Computed values

* orthorhombic PtF₄ (110)/monoclinic SrNb₂O₆ (101) junction: r²SCAN+rVV10 work of separation per unit area 1.55 J/m^2, shortest nearest-neighbour distance across the interface 1.99 angstrom, interface dipole Δ 0.91 eV
* GaP/Si(001) heterojunction with As replacing an interfacial Si atom, 2D concentration of 1.69×10¹⁴ atoms per cm²: r2SCAN meta-GGA solute segregation energy ΔE_seg referenced to a bulk-like site in Si -0.11 eV
* V (110) on a V-terminated 211 MAX-type V₂AlC (0001) substrate: r²SCAN+rVV10 interface separation energy 5.72 J/m^2, W_ad (capped at 2γ_metal) 5.72 J/m^2, Young contact angle θ_Y 17 deg, equilibrium interfacial distance d_0 2.18 angstrom
* P31c Ge3N4(10-10) on I4/mmm Bi2O2Se(103): r²SCAN+rVV10 with HSE06 band edges valence band offset of the film with respect to the substrate -0.25 eV